Simulation summary

Q: What does DFT (r2SCAN) give for pyrite-type RhSe2?
A: The plasma energy is 4.01 eV, the √⟨v_F²⟩ is 4.02 ×10⁵ m/s and the ρλ is 12.9 ×10⁻¹⁶ Ω m².